When La2Au3Zn4Sn (space group P-4m2) is calculated with r2SCAN, the states at Fermi level with spin-orbit coupling is 0.59 per eV per atom. We ran r2SCAN on Sr3Au4Al2 (space group C2/m) and found that its states at Fermi level with spin-orbit coupling is 0.56 per eV per atom. We ran r2SCAN on Sr3Pt3Sn (space group Cmcm) and found that its states at Fermi level with spin-orbit coupling is 0.62 per eV per atom. We ran r2SCAN on MgHf2Ga9 (space group P4/mmm) and found that its states at Fermi level with spin-orbit coupling is 0.39 per eV per atom. We ran r2SCAN on Na5PoO6 (space group C2/m) and found that its states at Fermi level with spin-orbit coupling is 0.50 per eV per atom. When BaAuZn2Ga (space group Imm2) is calculated with r2SCAN, the states at Fermi level with spin-orbit coupling is 0.43 per eV per atom. When Sb3As2 (space group R-3m) is calculated with r²SCAN+rVV10, the states at Fermi level with spin-orbit coupling is 0.45 per eV per atom. When GaTh4Se3 (space group Pm-3m) is calculated with r²SCAN+rVV10, the states at Fermi level with spin-orbit coupling is 0.75 per eV per atom.